Computed values

Within DFT (r2SCAN), Ba_La in lanthanum stannate (Fd-3m) (1-in-8 replacement) is found to have a cell parameter a of 10.77 Å, a ⟨d⟩ from the doped site to its 8 NNs of 2.698 Å and an atomic volume change ΔΩ/Ω0 of 1.202 %.
YPdGe2 (Cmcm) was studied in DFT (r2SCAN), where its cell parameter a equals 4.027 Å, its length of lattice vector b equals 18.05 Å, its c-axis length equals 4.264 Å, its density ρ equals 7.297 g/cm^3, its mean distance to the closest neighbouring atom equals 2.635 Å and its shortest interatomic distance equals 2.415 Å.
Within DFT (r2SCAN), Lu_Nb in ferroelectric lithium niobate (R3c) (1-in-8 replacement) is found to have a cell parameter a of 5.185 Å, a c-axis length of 14.08 Å, a ⟨d⟩ from the doped site to its 6 NNs of 2.176 Å and an atomic volume change ΔΩ/Ω0 of 2.516 %.
Within DFT (r2SCAN), In2Ga5Sb7 (P1) is found to have a cell parameter a of 6.254 Å, a length of lattice vector b of 7.659 Å and a c-axis length of 9.875 Å.
Cl substituting for F in MgVF6 (R-3) (1 in 24) was studied in DFT (r2SCAN), where its cell parameter a equals 5.160 Å, its c-axis length equals 13.47 Å, its ⟨d⟩ from the doped site to its 2 NNs equals 2.315 Å and its atomic volume change ΔΩ/Ω0 equals 3.688 %.
Within DFT (r2SCAN), K2Pd3Te4 (Fmmm) is found to have a cell parameter a of 6.605 Å, a length of lattice vector b of 11.98 Å and a c-axis length of 13.92 Å.
Ru_Rh in ordered RhGa0.25Al0.75 (P4/mmm) (1-in-16 replacement) was studied in DFT (r2SCAN), where its cell parameter a equals 4.217 Å, its c-axis length equals 5.965 Å, its ⟨d⟩ from the doped site to its 8 NNs equals 2.563 Å and its atomic volume change ΔΩ/Ω0 equals -0.104 %.
Cu_Mg (site 1 of 2) in Mg2SnGeN4 (Pc) (dopant: Cu, 12.5%) was studied in DFT-PBEsol, where its cell parameter a equals 5.330 Å, its length of lattice vector b equals 5.669 Å, its c-axis length equals 8.591 Å, its ⟨d⟩ from the doped site to its 4 NNs equals 2.059 Å and its atomic volume change ΔΩ/Ω0 equals -0.665 %.
I substituting for S (site 2 of 3) in Cu3PS4 (Pmn21) (6.25% I) was studied in DFT (r2SCAN), where its cell parameter a equals 7.258 Å, its length of lattice vector b equals 6.320 Å, its c-axis length equals 6.197 Å, its ⟨d⟩ from the doped site to its 4 NNs equals 2.627 Å and its atomic volume change ΔΩ/Ω0 equals 3.632 %.
Within DFT (r2SCAN), Au_Pd (next to 7 Al, 1 Hf and 6 Pd) in HfPd3Al2 (P-3m1) (1-in-18 replacement) is found to have a cell parameter a of 4.443 Å, a c-axis length of 11.04 Å, a ⟨d⟩ from the doped site to its 14 NNs of 2.901 Å and an atomic volume change ΔΩ/Ω0 of 0.575 %.
Within DFT (r2SCAN), Mg_Zn in Sr3ZnPtO6 (R-3c) (1-in-4 replacement) is found to have a cell parameter a of 9.611 Å, a c-axis length of 11.21 Å, a ⟨d⟩ from the doped site to its 6 NNs of 2.167 Å and an atomic volume change ΔΩ/Ω0 of -0.096 %.
A substitutional vanadium impurity at the manganese site in MnAl12 (Im-3) (1-in-4 replacement) was studied in DFT (r2SCAN), where its cell parameter a equals 7.442 Å, its ⟨d⟩ from the doped site to its 12 NNs equals 2.666 Å and its atomic volume change ΔΩ/Ω0 equals 1.097 %.
Pb_In in Ca2Cu3InGa4 (P-4m2) (1-in-4 replacement) was studied in DFT (r2SCAN), where its cell parameter a equals 4.182 Å, its c-axis length equals 10.73 Å, its ⟨d⟩ from the doped site to its 8 NNs equals 2.872 Å and its atomic volume change ΔΩ/Ω0 equals 0.657 %.
Within DFT (r2SCAN), Y3AsS2 (P-3m1) is found to have a cell parameter a of 3.987 Å, a c-axis length of 9.721 Å, a density ρ of 5.036 g/cm^3, a mean distance to the closest neighbouring atom of 2.807 Å and a shortest interatomic distance of 2.787 Å.
SnGe5 (P21) was studied in DFT (r2SCAN), where its cell parameter a equals 6.045 Å, its length of lattice vector b equals 6.121 Å and its c-axis length equals 7.291 Å.
A film with its surfaces parallel to the (001) planes of AuAg4 (~10 Å slab cut parallel to the {100} planes of the cubic parent structure) was studied in DFT-PBEsol, where its cell parameter a equals 2.852 Å, its mean distance to the closest neighbouring atom equals 2.839 Å and its out-of-plane distance between the outermost atoms equals 8.118 Å.
Within r2SCAN+D3(BJ), Y substituting for Zr in ZrRuI6 (P31m) (1 in 6) is found to have a cell parameter a of 7.191 Å, a c-axis length of 6.561 Å, a ⟨d⟩ from the doped site to its 7 NNs of 3.054 Å and an atomic volume change ΔΩ/Ω0 of 0.849 %.
Within DFT (r2SCAN), As_Hg in velikite (Cu2HgSnS4) (1-in-4 replacement) is found to have a cell parameter a of 5.646 Å, a c-axis length of 10.75 Å, a ⟨d⟩ from the doped site to its 4 NNs of 2.513 Å and an atomic volume change ΔΩ/Ω0 of 0.420 %.
Mg_Pt in PtTe (R-3m) (dopant: Mg, 12.5%) was studied in r2SCAN+rVV10, where its cell parameter a equals 4.022 Å, its c-axis length equals 19.94 Å, its ⟨d⟩ from the doped site to its 6 NNs equals 2.791 Å and its atomic volume change ΔΩ/Ω0 equals 1.588 %.
Rh4PdAl5 (P4/mmm) was studied in DFT (r2SCAN), where its cell parameter a equals 2.952 Å, its c-axis length equals 15.41 Å, its density ρ equals 8.074 g/cm^3, its mean distance to the closest neighbouring atom equals 2.585 Å and its shortest interatomic distance equals 2.571 Å.
Within DFT (r2SCAN), Bi_Ag in tetragonal silver gallium sulfide (dopant: Bi, 12.5%) is found to have a cell parameter a of 5.849 Å, a c-axis length of 10.27 Å and an atomic volume change ΔΩ/Ω0 of 1.996 %.
Within DFT (r2SCAN), Ca3MnN4 (Pmn2_1) is found to have a cell parameter a of 7.447 Å, a length of lattice vector b of 6.452 Å and a c-axis length of 5.141 Å.
Ga4TiO8 (P-1) was studied in DFT (r2SCAN), where its cell parameter a equals 3.032 Å, its length of lattice vector b equals 6.316 Å and its c-axis length equals 8.043 Å.
Bi substituting for Pb (site 1 of 4) in Pb7Se2Te5 (P-1) (1 in 14) was studied in DFT (r2SCAN), where its cell parameter a equals 4.579 Å, its length of lattice vector b equals 7.842 Å, its c-axis length equals 13.63 Å, its ⟨d⟩ from the doped site to its 6 NNs equals 3.129 Å and its atomic volume change ΔΩ/Ω0 equals -0.137 %.